Calculated properties

Task: estimate the rev-vdW-DF2 result for substitutional Cu on the Pd site in PtPdSe4 (space group P21/c) (1 in 4).
Answer: substitutional energy 0.72 eV

Task: estimate the MACE-MPA-0 (machine-learned potential) result for O substituting for N (next to 2 Ti and 4 Zr) in ZrTiN2 (space group P4/mmm) (1 in 16).
Answer: substitutional energy -1.74 eV

Q: What does DFT-PBE give for Cd substituting for Al in Sc2InAl2N5 (space group R-3m) (1 in 8)?
A: The substitutional energy is 5.12 eV.

Q: What does MACE-MPA-0+D3(BJ) (machine-learned potential) give for Sb substituting for Ge in CaGeN2 (space group I-42d) (1 in 8)?
A: The substitutional energy is 1.66 eV.

Task: estimate the DFT (r2SCAN) result for B substituting for Si (next to 1 Ge and 3 Si) in GeSi3 (space group P2/m) (1 in 24).
Answer: substitutional energy 0.89 eV

Q: What does PET-OMAD-S (machine-learned potential) give for Ga substituting for Ge (7-fold site) in TaBGe2 (space group P3m1) (1 in 18)?
A: The substitutional energy is -0.04 eV.

Task: estimate the DFT-PBEsol result for substitutional Ta on the W site in NbWC (space group P3m1) (1 in 9).
Answer: substitutional energy -0.82 eV

Task: estimate the r2SCAN+rVV10 result for Zn substituting for Ir in RuIr2NiSi8 (space group Cmmm) (1 in 4).
Answer: substitutional energy 2.56 eV

Q: What does PET-OMAD-S (machine-learned potential) give for substitutional Si on the Al site (next to 6 Al and 6 Ta) in Ta3Al5 (space group P4/mmm) (1 in 20)?
A: The substitutional energy is 0.09 eV.

Q: What does DFT-PBE give for substitutional Sb on the Ge site in ordered Si0.5Ge0.5O2 (space group Cmmm) (1 in 4) (remark: doubtful)?
A: The substitutional energy is 3.22 eV.

Q: What does r2SCAN+D3(BJ)+SOC give for substitutional Ga on the Sn site in AgSn2 (space group Fm-3m) (1 in 16) (remark: doubtful: it includes the strain energy of another functional's geometry)?
A: The substitutional energy is 0.08 eV.

Task: estimate the DFT-PBEsol result for Ge substituting for Si (site 2 of 2) in SnSi3O8 (space group C2) (1 in 6).
Answer: substitutional energy 3.69 eV

Q: What does DFT-PBE give for substitutional N on the O site (site 6 of 6) in Pb3ZrTi2O9 (space group P4mm) (1 in 18)?
A: The substitutional energy is 4.92 eV.

Task: estimate the rev-vdW-DF2 result for substitutional In on the Mo site (next to 6 Se) in NbMoSSe3 (space group P3m1) (1 in 6).
Answer: substitutional energy 3.76 eV

Q: What does MACE-MPA-0 (machine-learned potential) give for substitutional Ga on the Ge site (site 2 of 2) in CGe2Si5 (space group R3m) (1 in 8)?
A: The substitutional energy is 0.13 eV.

Q: What does MACE-MPA-0 (machine-learned potential) give for substitutional Au on the Cu site in CuSnO2 (space group P4mm) (1 in 8) (remark: doubtful: it includes the strain energy of another functional's geometry)?
A: The substitutional energy is 1.48 eV.

Q: What does DFT-PBE give for substitutional Mo on the Mn site (site 1 of 2) in triclinic Mn4Al11 (1 in 8)?
A: The substitutional energy is 0.26 eV.

Task: estimate the DFT (r2SCAN) result for substitutional Ca on the Sr site in β-SrSi2 (space group I41/amd) (1 in 10).
Answer: substitutional energy 0.10 eV

Task: estimate the DFT (r2SCAN) result for substitutional Ti on the Zr site (site 2 of 2) in ordered Hf0.5Zr0.5H2 (space group Imma) (1 in 4).
Answer: substitutional energy 0.41 eV

Task: estimate the PET-OMat-S (machine-learned potential) result for As substituting for Te (site 1 of 2) in Pt3Se4Te2 (space group P3m1) (1 in 8) (remark: doubtful: it includes the strain energy of another functional's geometry).
Answer: substitutional energy 0.19 eV

Task: estimate the PBE+D3(BJ) result for Te substituting for I (next to 2 Cd) in CdMgBr2I2 (space group Pmm2) (1 in 8).
Answer: substitutional energy 1.93 eV

Q: What does PW91 give for substitutional Sc on the Ti site in TiAl3 (space group C2/m) (1 in 6) (remark: doubtful: it includes the strain energy of another functional's geometry)?
A: The substitutional energy is 0.25 eV.

Q: What does MACE-MPA-0 (machine-learned potential) give for substitutional In on the Zn site in Cu2ZnSnS4 (space group I-4) (1 in 4)?
A: The substitutional energy is 0.67 eV.

Task: estimate the PET-OMAD-S (machine-learned potential) result for substitutional As on the Si site in NiSi2 (space group Immm) (under +2% of biaxial strain in the (110) plane, 1 in 16).
Answer: substitutional energy 0.83 eV